Simulation summary

| Formula | Space group | Case | Theory | Remark | Result | expt. |
|---|---|---|---|---|---|---|
| AlB2N3 | P-4m2 | +0.5% biaxial strain in the (001) plane | HSE06 | - | computed direct gap E_g,dir 4.665 eV; strain-induced change in total energy 0.676 meV atom⁻¹; avg. in-plane stress (+ = tension) 3.285 GPa | - |
| trigonal OTi6 | P-31m | (11-20) in-plane biaxial strain of +2% | HSE06 | - | computed bandgap 0.0 eV | - |
| monoclinic ordered CsAgCdTe1.5Se0.5 | C2 | - | r2SCAN+D3(BJ)-ATM | - | electron effective mass m* 0.19 m_0 | - |
| InCu2Sb | R-3m | - | PET-OMat-S (machine-learned potential) | - | V/N 20 Å3/atom | - |
| trigonal Te2V | P-3m1 | - | rVV10 | - | calculated density 6.366 g/cm³; average nearest-neighbor distance ⟨d_NN⟩ 2.743 Å; unit-cell parameter a 3.751 Å; lattice parameter c 6.552 Å; average V-site bond length (6 nearest neighbors) 2.743 Å | a = 3.689, c = 6.405 Å (CdI2 type) |
| wurtzite HgS | P63mc | - | HSE06+D3(BJ) | doubtful: it includes the strain energy of another functional's geometry | E_form -0.3 eV per atom | HgS (P3121): formation enthalpy = -58.2 kJ/mol (298 K, red form) |
| Mg5O2Te3 | I-4m2 | - | HISS | - | computed bandgap 2.6 eV | - |
| Tl2Pb2S3 | C2/m | - | rVV10 | without LO-TO splitting | ω_max(Γ) 235 1/cm | - |
| tetragonal CuPd2V | I-4m2 | - | MACE-MPA-0 (machine-learned potential) | - | single-crystal elastic constant C44 94.33 GPa; Poisson's ratio (Voigt–Reuss–Hill average) 0.325; longitudinal wave speed c_L in a polycrystal 5.127 km s⁻¹; polycrystalline transverse sound velocity 2.608 km s⁻¹; Debye temperature (elastic) 360.7 K | - |
| orthorhombic CSi6Sn3 | Imm2 | - | HSE12s | - | V/N 22 Å3/atom | - |
| cubic FeIr7 | Fm-3m | under 20 GPa pressure | LDA | not the ground state | magnetization M 0.0 μ_B/atom | - |
| cubic Ca3O5Si | P-43m | - | MACE-MPA-0 (machine-learned potential) | - | minimum optical phonon frequency ω_min at the Γ point (imaginary modes negative) 148.0 1/cm | - |